DFT results

Crystal & Case & Method & Remark & Initial-state O 1s core-level binding energy shift relative to the O average in the defect-free film [eV] & Initial-state contribution to the O 1s binding energy shift, referenced to the same atom with no defect present [eV] \\
\hline
amorphous Ga-Zn oxide (Ga:Zn = 2:1) & O atom (bonded to 3 Ga; 3.22 Å from the defect) at an O vacancy with one H 3.5 Å away (charge -1; as H on metal; the missing O was bonded to 2 Ga and 1 Zn; the metals nearest to the vacant site are Ga at 1.3 Å, Ga at 1.8 Å, Zn at 2.1 Å, Ga at 3.2 Å and Ga at 3.5 Å) & r²SCAN & not checked against measurements; a learned potential made the glass; metals trap two of the electrons; without the cell's charged background, about 0.2 eV higher per unit of positive charge; with the core hole its sign may differ & -0.66 & -0.29 \\